Simulation summary

## BaSnO2 (space group Pmmn), on the lattice of SrSnO2
HSE06 hybrid DFT results
mean distance to the nearest neighbour: 2.108 Å
mean distance from the Ba site to its 6 nearest neighbours: 2.630 Å

## Rh2Cu3 (space group R-3m), under biaxial strain of +1.5% in the (0001) plane, other dimensions fixed
r2SCAN meta-GGA results
mean distance to the nearest neighbour: 2.574 Å
shortest distance from Rh to its first shell of neighbours: 2.640 Å
longest distance from Rh to its first shell of neighbours: 2.678 Å

## TiSiC2 (space group P3m1), -3% uniaxial strain along [0001], other dimensions held
HSE06 hybrid DFT results
mean distance to the nearest neighbour: 1.895 Å
shortest distance from Ti to its first shell of neighbours: 1.943 Å
longest distance from Ti to its first shell of neighbours: 2.081 Å

## Nb2Pd (space group P4/nmm), on the lattice of V2Pd
r2SCAN meta-GGA results
mean distance to the nearest neighbour: 2.580 Å
mean distance from the Nb site to its 8 nearest neighbours: 2.632 Å

## Ti2HfCN2 (space group Imm2), with the lattice vectors of Ti2NbCN2
r2SCAN meta-GGA results
mean distance to the nearest neighbour: 2.122 Å
mean distance from the Hf site to its 6 nearest neighbours: 2.191 Å

## Rb2Na4Ag2S3O (space group Pm)
r2SCAN meta-GGA results
remark: doubtful: two programs disagree under PBEsol
mean distance to the nearest neighbour: 2.473 Å
lattice constant a: 6.548 Å
lattice constant b: 4.649 Å
lattice constant c: 10.42 Å
mean distance from O to its 4 nearest neighbours: 2.260 Å

## InAl3AsSb3 (space group Cm), under biaxial strain of +3% in the (001) plane, other dimensions fixed
HSE06 hybrid DFT results
mean distance to the nearest neighbour: 2.652 Å
shortest distance from In to its first shell of neighbours: 2.805 Å
longest distance from In to its first shell of neighbours: 2.867 Å

## MgCo5 (space group P-62m), on the lattice of MgRh5
DFT (PBEsol) results
mean distance to the nearest neighbour: 2.481 Å
mean distance from the Co site to its 12 nearest neighbours: 2.680 Å

## Sn2PbGeSe8 (space group P2/m), sheared by +3% between the [100] and [010] axes
rVV10 results
mean distance to the nearest neighbour: 2.794 Å
shortest distance from Sn to its first shell of neighbours: 2.778 Å
longest distance from Sn to its first shell of neighbours: 2.881 Å

## bismuth oxyselenide (Bi2O2Se) (space group I4/mmm), sheared by +4.5% between the [001] and [110] axes
HSE06 hybrid DFT results
mean distance to the nearest neighbour: 2.451 Å
shortest distance from Se to its first shell of neighbours: 3.140 Å
longest distance from Se to its first shell of neighbours: 3.876 Å

## RbSnAlF6 (space group P1), on the lattice of CsSnAlF6
DFT (PBEsol) results
mean distance to the nearest neighbour: 1.978 Å
mean distance from the Rb site to its 9 nearest neighbours: 3.094 Å

## Fr2CuAgTiS4 (space group C222), ε = +2% along [010], all other strain components zero
r2SCAN meta-GGA results
mean distance to the nearest neighbour: 2.630 Å
shortest distance from S to its first shell of neighbours: 2.289 Å
longest distance from S to its first shell of neighbours: 2.594 Å

## Mg5CdO6 (space group Amm2), with the lattice vectors of Mg5ZnO6
r2SCAN meta-GGA results
mean distance to the nearest neighbour: 1.971 Å
mean distance from the Cd site to its 5 nearest neighbours: 2.145 Å

## Pt5Ag3 (space group R-3m), with the lattice vectors of Pt5Pd3
r2SCAN meta-GGA results
mean distance to the nearest neighbour: 2.770 Å
mean distance from the Ag site to its 12 nearest neighbours: 2.775 Å

## Mg2ScPb (space group P4/mmm), with the lattice vectors of Mg2ScSn
r2SCAN meta-GGA results
mean distance to the nearest neighbour: 3.080 Å
mean distance from the Pb site to its 12 nearest neighbours: 3.131 Å

## EuGe2-type barium disilicide, under biaxial strain of -2.25% in the (11-20) plane, other dimensions fixed
r2SCAN meta-GGA results
mean distance to the nearest neighbour: 2.675 Å
shortest distance from Si to its first shell of neighbours: 2.387 Å
longest distance from Si to its first shell of neighbours: 2.408 Å

## orthorhombic perovskite lanthanum scandate, ε = +2.4% along [010], all other strain components zero
r2SCAN meta-GGA results
mean distance to the nearest neighbour: 2.171 Å
shortest distance from Sc to its first shell of neighbours: 2.102 Å
longest distance from Sc to its first shell of neighbours: 2.155 Å

## tricopper silicide (Cu3Si) (space group P2/m), with the lattice vectors of Pt3Si
DFT (PBEsol) results
mean distance to the nearest neighbour: 2.689 Å
mean distance from the Cu site to its first shell of neighbours: 2.730 Å

## TiPtSn (space group F-43m), with the lattice vectors of TiPtGe
r2SCAN meta-GGA results
mean distance to the nearest neighbour: 2.576 Å
mean distance from the Sn site to its 4 nearest neighbours: 2.576 Å

## Mg2Zn4Se3Te3 (space group P3m1), on the lattice of Cd2Zn4Se3Te3
r2SCAN meta-GGA results
mean distance to the nearest neighbour: 2.577 Å
mean distance from the Mg site to its 4 nearest neighbours: 2.675 Å

## InAl3Sb4 (space group Pmm2), ε = +1.6% along [100], all other strain components zero
r2SCAN meta-GGA results
mean distance to the nearest neighbour: 2.700 Å
shortest distance from Al to its first shell of neighbours: 2.675 Å
longest distance from Al to its first shell of neighbours: 2.714 Å

## In2GaAsSb2 (space group P3m1), +1.5% biaxial strain in the (0001) plane, other dimensions held
r2SCAN meta-GGA results
mean distance to the nearest neighbour: 2.698 Å
shortest distance from In to its first shell of neighbours: 2.652 Å
longest distance from In to its first shell of neighbours: 2.863 Å

## rutile SnO2 (space group P42/mnm), +3% shear strain between [001] and [110]
r2SCAN meta-GGA results
mean distance to the nearest neighbour: 2.057 Å
shortest distance from O to its first shell of neighbours: 2.053 Å
longest distance from O to its first shell of neighbours: 2.087 Å

## La2Ag6AlGa3 (space group P-6m2), with the lattice vectors of Sr2Ag6AlGa3
DFT (PBEsol) results
mean distance to the nearest neighbour: 2.791 Å
mean distance from the La site to its 18 nearest neighbours: 3.481 Å